Simulation summary

Compound, Symmetry, System, Theory, Result
NbZr3Te8, "R-3m, #166", "2D sheet, 2 layers", r2SCAN+D3(BJ), mean distance to the nearest neighbour 2.858 Å; height between the outermost atoms 10.67 Å; mean spacing of the layers 7.021 Å
Ni5Pt6Co, "Cmmm, #65", "(0 1 0) slab, 11.4 Å film", r²SCAN, work function 5.2 eV